| formula | symmetry | case | functional | result |
|---|---|---|---|---|
| Ru3Al4 | Cm | - | WC | N(E) within ~0.2 eV of E_F 0.556 states/eV per atom |
| SnGe2SeTe2 | P3m1 | - | LDA | CBM effective mass 0.20 mₑ |
| SnBi2Te4 | - | sheet | GGA-PBEsol | VBM depth below vacuum 5.07 eV |
| CdSnP2 | P3m1 | uniaxial [11-20] strain of +1.5% | PET-MAD-S 1.6 (machine-learned potential) | volume 25.9 Å3/atom |